| Formula | Space group | System | Method | Formation energy [eV per atom] | measured |
|---|---|---|---|---|---|
| Sr2Ge2Si | Immm | - | DFT (r2SCAN) | -0.3 | - |
| F2 Hg1 O2 Te1 | Cmcm, orthorhombic | - | DFT (r2SCAN) | -1.4 | - |
| Ca1 Cd1 O2 | R-3m, rhombohedral | - | r²SCAN+rVV10 | -2.3 | - |
| ordered YSb0.75As0.25 | Pm-3m, cubic | - | r²SCAN+rVV10 | -1.5 | - |
| Al1 Hf3 N5 | Cmcm, orthorhombic | - | DFT (r2SCAN) | -1.7 | - |
| Ge2MoO6 | I41md | - | r²SCAN+U | -1.9 | - |
| LuZrO3F | R-3m | - | DFT (r2SCAN) | -3.9 | - |
| N5 Nb2 Sr1 Ti1 | P2_1/m, monoclinic | - | r²SCAN+rVV10 | -1.4 | - |
| Cu1 In1 N4 Si1 Sn2 | P2_1/c, monoclinic | - | r²SCAN+rVV10 | -0.3 | - |
| ScN | Immm | no spin | DFT (r2SCAN) | -1.7 | ScN (Fm-3m): formation enthalpy = -284.5 kJ/mol (single crystal, 298 K) |
| Ta4NiH5 | I-4m2 | - | DFT (r2SCAN) | -0.1 | - |
| Cu3Ru2Ta2O12 | Pn-3 | - | r²SCAN+U | -1.8 | - |